Simulation summary

Calculations on Ti2TaHfN4 (#139) with N12 yield a mean atomic volume of 10.0 Å^3/atom. With PBEsol, we obtain for AlNi2W (#194) a mean atomic volume of 12.7 Å^3/atom.